First-principles data

* B1 LaBi, r2SCAN-optimized geometry: r2SCAN meta-GGA (remark: without dispersion, so weakly bound layers or chains may lie too far apart; its Fermi surface is small, so slight doping could change this greatly) ballistic conductance per unit area across the (001) plane 0.0264 ×10¹⁵ S/m², ballistic conductance per unit area across the (110) plane 0.0273 ×10¹⁵ S/m², ballistic conductance per unit area across the (111) plane 0.0277 ×10¹⁵ S/m²
* the reaction Mo(cyclo[C(CHCH3)CHCHCHCH])(EtCp)* → Mo(EtCp)* + cyclo[C(CHCH3)CHCHCHCH]* on Mo(110): RPBE//rev-vdW-DF2 (remark: this method puts whole depositions too far uphill) reaction energy E$_{rxn}$, non-interacting separate adsorbates 0.46 eV
* gas-phase reaction P(OiPr)3 → P(OH)(OiPr)2 + propene: PBE0-D3(BJ) (remark: not checked against measurements) enthalpy of activation at 298 K (one step) 229.4 kJ mol⁻¹, one-step activation entropy at 298 K and 1 bar 11 J/(mol K)
* Ti(CH3C(CH2)CH3)Cl3 adsorbed on Al-terminated Al3Ti(110): RPBE//rev-vdW-DF2 (remark: the same calculation in rev-vdW-DF2 missed its lab check) formation energy taking Ti(s), CH$_4$(g), HCl(g) and H$_2$(g) as the reference states -0.29 eV
* AlN(10$\bar{1}$0) with Al-NH$_2$ and N-H surface groups, one on each top Al and N atom, reaction N-H* + AlEt3 → N-AlEt2* + C2H6 (first ligand exchange), lateral cell area of 0.93 nm²: transition-state theory on ωB97M-V//r²SCAN+rVV10 (remark: r2SCAN+rVV10 missed its lab check on barriers) log10 k$_{ads}$→TS (k in s⁻¹) at 100 °C -3.1, log10 k$_{ads}$→TS (k in s⁻¹) at 200 °C 0.1, log10 k$_{ads}$→TS (k in s⁻¹) at 300 °C 2.2, log10 k$_{ads}$→TS (k in s⁻¹) at 400 °C 3.6
* amorphous oxide of Ga and Zn in the atomic ratio 1:5, H atom (neighbours Zn at 1.78 Å (which has 3 O), Zn at 1.83 Å (3 O), Zn at 1.93 Å (3 O); nearest O at 2.91 and 2.98 Å) at an O vacancy holding one H (charge +1; as H on metal; the missing O was bonded to 4 Zn; nearest metals Zn at 1.8 Å, Zn at 1.9 Å, Zn at 1.9 Å, Zn at 2.7 Å and Ga at 3.8 Å): r2SCAN meta-GGA (remark: such values missed their lab check, which had only other elements; a learned potential made the glass) ²H quadrupole coupling C_Q (eQV_zz/h) -0.036 MHz, EFG tensor asymmetry 0.24
* an O vacancy holding two H in amorphous InGaZnO4 (cooled at 3 K/ps): HSE06 (relaxed in HSE06) (remark: a learned potential made the glass; not checked against measurements; in r2SCAN it would probably ionise first at some sites) site-to-site standard deviation of the lowest H hopping barrier, metal-to-metal hops, q = 0 0.32 eV, site-to-site variation (1σ) in the lowest single-hop activation barrier for 2 metal–H → metal–H + hydroxyl with net charge 0 0.43 eV, site-to-site standard deviation of the minimum single-hop activation energy for 2 M–H → H$_2$ (q = 0) 0.16 eV
* dissociation of GeClBr$_3$ into GeBr$_3$ and Cl in the gas phase: PBE0-D3(BJ)//ωB97X-D3(BJ) (remark: not checked against measurements) D_0 3.57 eV
* Si(100)-(2×1) surface with every surface dimer terminated by one Cl per atom, etch step (*Si)2SiCl2 + HCl(g) → (*Si)SiCl3 + *SiH (HCl breaking the Si-Si back bond; once the site has reacted with 1 Cl2), A = 1.18 nm² per surface cell: RPBE//r²SCAN+rVV10 (remark: r2SCAN+rVV10 missed its lab check on barriers; includes the strain of a crowded layer) E(TS) − E(adsorbed state) 1.99 eV, transition-state energy vs. reactants at infinite separation 2.07 eV, reverse activation barrier, E$_a$,rev 2.44 eV, max_(i<j) (E$_j$ − E$_i$) along the reaction path 2.07 eV
* elementary step CH$_3$N* + * → CH$_3$* + N* on Co(0001): harmonic transition-state theory on r²SCAN+rVV10//rev-vdW-DF2 (remark: the same calculation in rev-vdW-DF2 missed its lab check on barriers) log10(k$_1$/s⁻¹), forward step, T = 200 °C -5.1, log10(k$_1$/s⁻¹), forward step, T = 300 °C -1.9, log10(k$_1$/s⁻¹), forward step, T = 400 °C 0.4, log10 of the site-normalized backward rate constant in s⁻¹ at unit coverages, 300 °C 0.0
* gaseous C2HF3, name: trifluoroethylene: r²SCAN-D4//ωB97X-D3(BJ) (remark: this method's mean absolute error is over its lab check's limit) IE_v 10.13 eV
* m-HfO$_2$, K$_{i}$: HSE06 hybrid DFT (remark: this charge state isn't settled) r$_{min}$(K–O), charge state q = -1 2.23 Å
* the gas-phase dissociative electron attachment e⁻ + (CH2SiH3)2 → SiH3CH2CH2SiH2 + H⁻, parent molecule: 1,4-disilabutane: B2GP-PLYP-D3(BJ)//ωB97X-D3(BJ) (remark: not checked against measurements) thermochemical threshold at 0 K 3.33 eV
* polar orthorhombic (Pca21) HfO$_2$ with Al on 6.25% of the cation sites and compensating vacancies on 1.56% of the O sites, biaxially strained (+1%) (001) film, one Hf$_{30}$Al$_2$O$_{63}$ special quasi-random supercell, monodomain state, direction 1 the long axis and direction 3 the polar axis, with P measured from fluorite: r²SCAN+rVV10 (remark: not checked against measurements) piezoelectric stress constant e33 -1.49 C m⁻², piezoelectric stress constant e31 -2.12 C m⁻², piezoelectric stress constant e32 -1.48 C m⁻², piezoelectric stress constant e15 -0.40 C m⁻², piezoelectric stress constant e24 0.79 C m⁻²
* an O vacancy near the interface of amorphous La2O3 on amorphous SiO2, 6.1 Å into the amorphous La2O3 from interface 1, total charge +1, reaction: H in the O vacancy → the vacancy + H on a nearby anion: r²SCAN + transition-state theory with a kT/h prefactor (remark: one path at one site in one model; a lower spin state wasn't relaxed; not checked against measurements) order of magnitude, log10(k/s⁻¹), of the forward rate with zero-point vibrational energy correction at 125 °C -16.1, order of magnitude, log10(k/s⁻¹), of the forward rate with zero-point vibrational energy correction at 400 °C -4.0, log10 of the ZPE-corrected reverse rate constant in s⁻¹ at 125 °C 8.4, log10 of the ZPE-corrected reverse rate constant in s⁻¹ at 400 °C 10.5
* Ge (Fd$\bar{3}$m, #227), shear plane (111), shear direction [11$\bar{2}$], isotropic tension held at 2 GPa, remaining stresses relaxed, with the hydrostatically expanded crystal as the stress and strain reference: r2SCAN meta-GGA enthalpy of deformation (21% strain in shear) 114.6 meV atom⁻¹, enthalpy of deformation (24.5% strain in shear) 146.8 meV atom⁻¹, enthalpy of deformation (28% strain in shear) 180.4 meV atom⁻¹, enthalpy of deformation (31.5% strain in shear) 214.3 meV atom⁻¹, enthalpy of deformation (35% strain in shear) 248.0 meV atom⁻¹, enthalpy of deformation (38.5% strain in shear) 281.7 meV atom⁻¹
* amorphous In-Ga-Zn oxide (In:Ga:Zn = 1:1:2), O atom (bonded to 1 Ga and 3 Zn at 1.84 to 2.15 Å), defect-free, quenched sample 3: HSE06 on r²SCAN geometries (remark: such values missed their lab check; a learned potential made the glass) ¹⁷O NMR quadrupolar coupling parameter C_Q -4.46 MHz
* In$_2$O$_3$ in the amorphous state, O atom (neighbours In at 2.04 Å (which has 5 O), In at 2.06 Å (6 O), In at 2.06 Å (5 O)), non-defective cell, melt-quench realization 2, spectrum broadened by 1 eV, photon energies calibrated using the experimental ZnO peak: r²SCAN with half a core hole (remark: not checked against measurements; a learned potential made the glass) O K-edge absorption intensity at the top of peak 1 of 2 (as a cross section) 0.68 Mb, σ$_{abs}$ at O K-edge peak 2 of 2 1.13 Mb
* Cu (Fm$\bar{3}$m, #225), freestanding 1.43 nm thick membrane with (100) surface orientation, made, number of atomic layers N = 8: r2SCAN meta-GGA (remark: this method missed its lab check on elements' work functions) work function 4.53 eV
* amorphous Al2O3 with 7.2 OH per nm², C atom (in C3H7Cl2Si; bonded to 3 H and C) of reacted Si(nPr)Cl3 (split into C3H7Cl2Si (on O) and Cl (with no bond to the surface)), coverage 0.90 per nm²: HSE06 ΔSCF on r²SCAN+rVV10 geometries (remark: its lab check passed, but had no case like this; one small patch, and a learned potential made the glass; the surface is metastable, as it has a lower form; other products may be lower) C 1s core-electron binding energy (CEBE) from the adsorbate-free substrate's vacuum level on a scale anchored to one measured line 289.87 eV
* Br$_2$* → 2 Br* on Si-terminated tetragonal MoSi$_2$(112): harmonic transition-state theory on optB88-vdW//rev-vdW-DF2 (remark: the same calculation in rev-vdW-DF2 missed its lab check on barriers; the path may rise further; only an estimate, as no saddle converged) log10(k$_1$/s⁻¹), forward step, T = 200 °C 12.0, log10(k$_1$/s⁻¹), forward step, T = 300 °C 12.1, log10(k$_1$/s⁻¹), forward step, T = 400 °C 12.1, log10 of the site-normalized backward rate constant in s⁻¹ at unit coverages, 300 °C -10.7, log10 of the fraction of gas-phase collisions with the surface that lead to reaction at 300 °C 0.0
* In-doped wurtzite GaN with In on 33.3% of cation sites, unstressed, disorder represented by a single Ga$_{32}$In$_{16}$N$_{48}$ quasirandom cell: DFT (PBEsol) (remark: not checked against measurements) a lattice parameter 3.299 Å, c-axis lattice constant 5.359 Å
* Si$_2$N$_2$O on (001) silicon, Si dangling bond (backed by three Si, a centre of the Pb family) near the interface, 0.8 Å into the Si from interface 1, total charge -1, reaction: Si-H + H in a bond of the channel → bare Si + H2: HSE06 hybrid DFT (remark: one path at one site in one model; the bonds that change differ from those named; this method missed its lab check) forward reaction barrier 1.09 eV, reverse energy barrier 0.33 eV, reaction energy ΔE$_r$ (E$_{FS}$ − E$_{IS}$) 0.76 eV
* V$_2$N (P$\bar{3}$1m, #162), vacancy-assisted tungsten migration, replacing vanadium, with a vanadium-site vacancy as its partner: r2SCAN meta-GGA QTAIM charge of W in the ground-state configuration 0.45 e, W magnetic moment in the lowest-energy configuration 0.0 μB, relaxation volume in the lowest-energy state 0.1 Å3, closest W-N contact in the lowest-energy structure 2.02 Å
* intermediate in the aqueous cleavage of the Si-O bond of Si(OH)-O at a corner of the cage Si4O6, whose other corners bear H (a cluster model of SiO2) by HF with H3O⁺, 3 further explicit waters, etchant at 1 mol/L, its parts already together, associative path; at this point: adduct: B3LYP-D4/C-PCM Si(central)–O(leaving) bond length 1.689 Å, new-bond length d(Si–F) 1.711 Å, ∠(new bond, bond to LG) 90 degrees
* sinoite (Si$_2$N$_2$O), O$_{N}$-Vac$_{Si}$ complex, charge state -1: r2SCAN meta-GGA (remark: such values missed their lab check) initial-state shift in O 1s core-electron binding energy (ΔCEBE) from its perfect-crystal value, for a single atom 1.6 Å from the defect center -1.55 eV, initial-state N 1s BE shift vs. pristine bulk (one atom at 1.8 Å from the defect center, lower-valued of 2 distinct environments there) -1.11 eV, N 1s BE shift vs. defect-free bulk in the initial-state approximation (single atom 1.8 Å from the defect centre, higher-valued of 2 environments at this distance) 0.38 eV, initial-state shift in O 1s core-electron binding energy (ΔCEBE) from its perfect-crystal value, for a single atom 2.5 Å from the defect center -0.42 eV, initial-state shift in N 1s core-electron binding energy (ΔCEBE) from its perfect-crystal value, for a single atom 2.7 Å from the defect center -1.87 eV, initial-state shift in O 1s core-electron binding energy (ΔCEBE) from its perfect-crystal value, for a single atom 2.8 Å from the defect center -1.14 eV
* gas-phase reaction [ZnHF]2 → 2 ZnHF: r²SCAN-D4//PBE0-D3(BJ) (remark: not checked against measurements) dissociation enthalpy at 298 K 126.8 kJ mol⁻¹
* C15 LaOs2 (Fd-3m), r2SCAN structure: r²SCAN + Boltzmann transport with a constant mean free path (remark: this method missed its lab check) effective carrier density derived from the magnitude of the averaged Hall coefficient at 295 K 2.54 ×10²² cm⁻³, μ$_H$/λ at 295 K (mean free path λ in nm) 2.25 cm2/V·s
* one N2 molecule on free-standing monolayer 1H-MoS2 with one S vacancy in the upper face, in its physisorption well on the upper side: r²SCAN+rVV10 N-N bond length in the molecule 1.099 Å, largest atomic shift in the 2D host lattice 0.00 Å, total magnetization 0.00 μB
* Al/Rh-terminated RhAl(110) with one Rh atom 2.3 Å below the surface replaced by Ti: rev-vdW-DF2 vertical offset of Ti above the highest atoms of the clean substrate -1.83 Å, off-center displacement of Ti 0.43 Å, Ti–Rh NN distance 2.49 Å, Ti–Al NN distance 2.71 Å, QTAIM charge of Ti 1.09 e, largest atomic displacement in the host lattice 0.42 Å
* PtAl (P2$_1$3, #198), freestanding 0.98 nm thick membrane with (100) surface orientation, made, thickness: 8 atomic layers, termination on both faces: Al/Pt cut 0.92 Å above the next Al/Pt layer, temperature: 300 K, current direction: more conductive in-plane <100>: RPBE on rescaled r²SCAN geometries (remark: not checked against measurements) width-normalised ballistic conductance for a chemical potential shift of -0.2 eV 4.72 G₀/nm, width-normalised ballistic conductance for a chemical potential shift of -0.1 eV 5.17 G₀/nm, width-normalised ballistic conductance for a chemical potential shift of +0.1 eV 5.25 G₀/nm, width-normalised ballistic conductance for a chemical potential shift of +0.2 eV 4.24 G₀/nm
* gas-phase ion-pair formation e⁻ + Ru(allyl)I → Ru(allyl)⁺ + I⁻ + e⁻: PBE0-D3(BJ)//ωB97X-D3(BJ) (remark: not checked against measurements) thermochemical threshold at 0 K 6.63 eV